Computed values

* PuMnBe2H8 [P-31m]: r2SCAN shifted to the HSE06 gap n(E ⊥ c) at 589 nm 2.60, refractive index n in the crystallographic c direction at λ = 589 nm 2.44
* RhGa2 [Pnma]: DFT-r2SCAN bulk modulus K 141 GPa
* β-Nb2N [P-31m]: DFT-r2SCAN 11 component of the elastic stiffness tensor in Voigt notation 443 GPa, 12 component of the elastic stiffness tensor in Voigt notation 168 GPa, 13 component of the elastic stiffness tensor in Voigt notation 193 GPa, 33 component of the elastic stiffness tensor in Voigt notation 446 GPa, 44 component of the elastic stiffness tensor in Voigt notation 147 GPa, 15 component of the elastic stiffness tensor in Voigt notation -31.1 GPa
* WFe3 [Fm-3m]: DFT-r2SCAN magnetic polarization J 1.50 T, spin polarisation P(E_F) 30 %
* LaMg2AuIn [I4mm]: DFT-r2SCAN Drude plasma energy ħΩ_p 4.60 eV, rms Fermi velocity ⟨v_F²⟩^(1/2) 5.00 ×10⁵ m/s, ρ·λ 12.8 ×10⁻¹⁶ Ω m², minimum plasma energy ħω_p 3.99 eV, maximum plasma frequency 4.87 eV, resistivity scaling figure of merit ρλ for the best axis 11.3 ×10⁻¹⁶ Ω m²
* C12H24Ca2N6NiO24 [P-1]: r2SCAN+U+rVV10 electron occupation of the 2p subshell per nitrogen atom 2.8, barycentre of the filled part of the N 2p band referenced to the valence band edge E_v -5.44 eV, electron occupation of the 1s subshell per hydrogen atom 0.4, barycentre of the filled part of the H 1s band referenced to the valence band edge E_v -7.02 eV
* AgNbWO6 [P-31c]: DFT-r2SCAN m_e* 2.20 mₑ
* Mg2InGa8 [P4/mmm]: DFT-r2SCAN average Bader volume of Mg 6.2 Å^3, average Bader volume of In 25.3 Å^3, average Bader volume of Ga 21.7 Å^3
* C14H24N2O16S2 [P-1]: r2SCAN+rVV10 electron occupation of the 2p subshell per nitrogen atom 3.8, barycentre of the filled part of the N 2p band referenced to the valence band edge E_v -8.23 eV, electron occupation of the 3p subshell per sulfur atom 1.5, barycentre of the filled part of the S 3p band referenced to the valence band edge E_v -7.00 eV
* TaVFe2 [P4/mmm]: DFT-r2SCAN 11 component of the elastic stiffness tensor in Voigt notation 227 GPa, 12 component of the elastic stiffness tensor in Voigt notation 93.1 GPa, 13 component of the elastic stiffness tensor in Voigt notation 109 GPa, 33 component of the elastic stiffness tensor in Voigt notation 222 GPa, 44 component of the elastic stiffness tensor in Voigt notation 80.0 GPa, 66 component of the elastic stiffness tensor in Voigt notation 74.4 GPa
* Ir2FeGa [I4/mmm]: DFT-r2SCAN ΔE_f -0.35 eV per atom
* ZrAs8O18 [C2/c]: r2SCAN+SOC spin-splitting energy ΔE (VB) 0.00 meV, spin-splitting parameter α of the valence band 0.00 eV Å, spin splitting of the conduction band 0.00 meV, spin-splitting parameter α of the conduction band 0.00 eV Å
* BSeF [P3m1]: r2SCAN+rVV10 splitting of the top two valence bands 0.00 eV
* SrLaIr2Ga2 [P-3m1]: DFT-r2SCAN absolute value of the nuclear quadrupole coupling constant of lanthanum 57.4 MHz, highest nuclear quadrupole resonance frequency of lanthanum 12.3 MHz, EFG V_zz (Ga) 14.2 ×10²¹ V/m², η of the EFG at Ga 0.00, absolute value of the nuclear quadrupole coupling constant of gallium 58.7 MHz, highest nuclear quadrupole resonance frequency of gallium 29.4 MHz
* PtAl [C2/m]: DFT-r2SCAN ρ × λ (worst axis) 41.6 ×10⁻¹⁶ Ω m²
* YRh4In [F-43m]: DFT-r2SCAN absorption cross section per unit volume of a small sphere in water from 400 to 700 nm 15 μm²/μm³, absorption cross section per unit volume of a small sphere in water from 700 to 1350 nm 3.5 μm²/μm³